Calculations on N1 Ni4 Zn1 (C2/c, #15) with DFT-r2SCAN yield an imaginary part of the interband dielectric function at 3 eV of 12 and an imaginary part of the interband dielectric function at 5 eV of 6.8. With DFT-r2SCAN, we obtain for Hf2 Rh1 Zn1 (P4/mmm, #123) an imaginary part of the interband dielectric function at 0.5 eV of 34, an imaginary part of the interband dielectric function at 0.75 eV of 29, an imaginary part of the interband dielectric function at 1 eV of 41, an imaginary part of the interband dielectric function at 1.25 eV of 34, an imaginary part of the interband dielectric function at 1.5 eV of 23 and an imaginary part of the interband dielectric function at 2 eV of 20. With DFT-r2SCAN, we obtain for Al2 Pd1 (Fm-3m, #225) an imaginary part of the interband dielectric function at 3 eV of 2.8 and an imaginary part of the interband dielectric function at 5 eV of 6.1. Calculations on Ba2 Ga3 Ge1 Pd4 (P-4m2, #115) with DFT-r2SCAN yield an imaginary part of the interband dielectric function at 0.5 eV of 85, an imaginary part of the interband dielectric function at 0.75 eV of 50, an imaginary part of the interband dielectric function at 1 eV of 39, an imaginary part of the interband dielectric function at 1.25 eV of 31, an imaginary part of the interband dielectric function at 1.5 eV of 23 and an imaginary part of the interband dielectric function at 2 eV of 12. With DFT-r2SCAN, we obtain for Ga8 Pd2 Pt1 (C2/m, #12) an imaginary part of the interband dielectric function at 0.5 eV of 74, an imaginary part of the interband dielectric function at 0.75 eV of 66, an imaginary part of the interband dielectric function at 1 eV of 57, an imaginary part of the interband dielectric function at 1.25 eV of 52, an imaginary part of the interband dielectric function at 1.5 eV of 39 and an imaginary part of the interband dielectric function at 2 eV of 26. With DFT-r2SCAN, we obtain for Bi1 La2 Pt4 Sn3 (P-4m2, #115) an imaginary part of the interband dielectric function at 0.5 eV of 70, an imaginary part of the interband dielectric function at 0.75 eV of 38, an imaginary part of the interband dielectric function at 1 eV of 28, an imaginary part of the interband dielectric function at 1.25 eV of 21, an imaginary part of the interband dielectric function at 1.5 eV of 22 and an imaginary part of the interband dielectric function at 2 eV of 13. Calculations on NiPd2Se6 (C2/m) with r2SCAN+rVV10 yield an imaginary part of the interband dielectric function at 3 eV of 10 and an imaginary part of the interband dielectric function at 5 eV of 4.5. Calculations on TaAu5 (C2/m) with DFT-r2SCAN yield an imaginary part of the interband dielectric function at 0.5 eV of 73, an imaginary part of the interband dielectric function at 0.75 eV of 54, an imaginary part of the interband dielectric function at 1 eV of 43, an imaginary part of the interband dielectric function at 1.25 eV of 33, an imaginary part of the interband dielectric function at 1.5 eV of 26 and an imaginary part of the interband dielectric function at 2 eV of 19.